First-principles data

Formula  System  Functional  Remark  Result
gaseous MnCl(CO)3  name: tricarbonylchloromanganese  CCSD(T)//ωB97X-D3(BJ)  not checked against measurements  vertical IE 9.49 eV
gaseous PtI3  name: platinum triiodide  B2GP-PLYP-D3(BJ)//ωB97X-D3(BJ)  not checked against measurements; this method's vertical and adiabatic electronic energies are in an impossible order, so at least one is poor  vertical IE 8.52 eV
gaseous BCl2(hmds)  name: (bis(trimethylsilyl)amino)dichloroborane  PBE0-D3(BJ)//ωB97X-D3(BJ)  -  vertical IE 9.00 eV
gaseous SiBr(NMe2)2  name: bromobis(dimethylamido)silicon  CCSD(T)//ωB97X-D3(BJ)  not checked against measurements  vertical IE 7.06 eV; adiabatic ionization energy (AIE) 5.73 eV; VEA 0.83 eV; electron affinity (adiabatic) 1.81 eV; vertical photodetachment energy of the anion 2.80 eV
gaseous Al(acac)3  name: tris(acetylacetonato)aluminium  r²SCAN-D4//ωB97X-D3(BJ)  not checked against measurements; this method's vertical and adiabatic electronic energies are in an impossible order, so at least one is poor  vertical IE 7.41 eV; adiabatic ionization energy (AIE) 7.47 eV
gaseous SiMe2(NHtBu)  name: (tert-butylamido)dimethylsilicon  CCSD(T)//ωB97X-D3(BJ)  not checked against measurements  vertical IE 6.50 eV; adiabatic ionization energy (AIE) 5.42 eV; VEA 0.31 eV; electron affinity (adiabatic) 0.93 eV; vertical photodetachment energy of the anion 1.67 eV
gaseous Al(NMe2)3  name: tris(dimethylamido)aluminium  CCSD(T)//ωB97X-D3(BJ)  -  vertical IE 7.97 eV
gaseous Hf(GeH3)Cl3  name: trichloro(germyl)hafnium  CCSD(T)//ωB97X-D3(BJ)  not checked against measurements  vertical IE 9.73 eV; adiabatic ionization energy (AIE) 9.00 eV; VEA 0.93 eV; electron affinity (adiabatic) 1.36 eV; vertical photodetachment energy of the anion 2.05 eV
gaseous Ni(OH)(hfac)  name: (hexafluoroacetylacetonato)(hydroxo)nickel  PBE0-D3(BJ)//ωB97X-D3(BJ)  not checked against measurements  vertical IE 10.04 eV; VEA 1.87 eV; electron affinity (adiabatic) 2.03 eV; vertical photodetachment energy of the anion 2.36 eV
gaseous Ru(acac)2(cod)  name: bis(acetylacetonato)(1,5-cyclooctadiene)ruthenium  r²SCAN-D4//ωB97X-D3(BJ)  not checked against measurements  vertical IE 6.44 eV; adiabatic ionization energy (AIE) 6.20 eV; electron affinity (adiabatic) 0.79 eV; vertical photodetachment energy of the anion 2.09 eV
gaseous IrCp(NCMe)  name: (acetonitrile)(cyclopentadienyl)iridium  B2GP-PLYP-D3(BJ)//ωB97X-D3(BJ)  not checked against measurements  vertical IE 7.75 eV; adiabatic ionization potential with rearrangement of the cation 6.94 eV; VEA 0.20 eV; vertical photodetachment energy of the anion 0.78 eV
gaseous P(NEt2)2(OH)  name: bis(diethylamino)(hydroxy)phosphine  B2GP-PLYP-D3(BJ)//ωB97X-D3(BJ)  not checked against measurements  vertical IE 7.30 eV; adiabatic ionization energy (AIE) 6.89 eV
gaseous S(OtBu)2  name: bis(tert-butoxo)sulfur  PBE0-D3(BJ)//ωB97X-D3(BJ)  not checked against measurements  vertical IE 7.90 eV; adiabatic ionization energy (AIE) 7.31 eV; electron affinity (adiabatic) 0.15 eV; vertical photodetachment energy of the anion 2.48 eV
gaseous TiCl4(py)  name: tetrachloro(pyridine)titanium  ωB97M-V//ωB97X-D3(BJ)  not checked against measurements  vertical IE 10.30 eV; adiabatic ionization energy (AIE) 9.38 eV; VEA 2.26 eV